Simulation summary

## AuI₇ in P1̄
r2SCAN+rVV10 shifted to the HSE06 gap results
589 nm absorption coefficient due to k-conserving transitions: 17 per μm